Calculated properties

RhAuCd2 [P4/mmm] was studied in r2SCAN, where its calculated bandgap energy equals 0.00 eV.
Sr2Ca2Be3(SO4)F12 [P-4m2] was studied in HSE06, where its calculated bandgap energy equals 8.41 eV.
Cd2Zn4(NH2)3F9 [Pmn2_1] was studied in HSE06, where its calculated bandgap energy equals 4.63 eV.
Within r2SCAN, Cs8LiZn10AsS16 [P1] is found to have a calculated bandgap energy of 2.50 eV.